HSE06 run on SrNbIr(100) surface [P4/nmm], 11.3 Å thick film finished: computed bandgap energy = 0.00 eV
LDA run on In₃Al₃PAs₅ [Pm], point defect Si_As (site 3 of 5), sublattice concentration 1/10 (remark: doubtful: it includes the strain energy of another functional's geometry) finished: substitution energy = 1.48 eV
PBEsol run on Fr₂Na₃Br₅ [C2/m] finished: incompressibility = 16 GPa
SevenNet-0 (machine-learned potential) run on BaMg2P2O8 [P-3], (10-11) surface, 4.0 Å film finished: surface formation energy = 0.48 J/m²